compound; symmetry; method; SrS–BaS mixing energy (Fm-3m endmembers as reference) [meV per atom]
ordered Ba0.75Sr0.25S; Pm-3m; PET-OMAD-S (machine-learned potential); 23.70